Simulation summary

BEEF-vdW predicts that Cs$_{2}$CaH$_{2}$F$_{2}$ [I4/mmm, no. 139] (at 4 GPa) has a volume per atom of 21.1 Å^3/atom.

PBEsol gives CdZnSe2 [Pmc21] (remark: without LO-TO splitting) a top zone-centre optical mode of 217 cm^-1.

r2SCAN predicts that Ti$_{2}$Rh$_{2}$Co$_{3}$Ni [Fmmm, no. 69] (+2.4% uniaxial strain along [001]) has a volume per atom of 12.3 Å^3/atom.

PBEsol predicts that Ta$_{4}$W [R$\bar{3}$m, no. 166] (-4.5% uniaxial strain along [11-20], other dimensions held) has a lowest zone-centre optic mode frequency (negative when imaginary) of 137.7 cm^-1.

PBEsol predicts that Zr$_{4}$TiZn [P4/mmm, no. 123] has a formation energy per atom of -0.06 eV atom⁻¹.

HSE06+D3(BJ) gives Hf$_{2}$TiSe$_{6}$ [R$\bar{3}$, no. 148] a calculated E$_{g}$^dir of 1.270 eV, a G$_{VRH}$ of 33.68 GPa, a VRH Young's modulus of 80.75 GPa, a C$_{11}$ of 135.6 GPa, a C$_{12}$ of 26.63 GPa and a C$_{13}$ of 12.36 GPa.

HSE06 predicts that scheelite strontium tungstate (-1.5% uniaxial strain along [110]) has a calculated E$_{g}$ of 6.05 eV.

PET-OMAD-S (machine-learned potential) gives Al4N3P [Pm] (-1.5% biaxial strain in the (001) plane) a lowest zone-centre optic mode frequency (negative when imaginary) of 153.4 cm^-1.

PBEsol predicts that SrTiPd$_{2}$Al [I$\bar{4}$m2, no. 119] has a bulk elastic modulus of 87 GPa.

HSE06 gives Ca$_{3}$MgCu$_{2}$ [P4/mmm, no. 123] (-0.5% biaxial strain in the (100) plane) a calculated E$_{g}$ of 0.00 eV.

HSE06 gives Hf$_{2}$MoIn [P4/mmm, no. 123] (at 2 GPa) a volume per atom of 19.8 Å^3/atom.

BEEF-vdW predicts that RbKCd$_{2}$Sb$_{2}$ [P$\bar{3}$m1, no. 164] has a volume per atom of 38.5 Å^3/atom.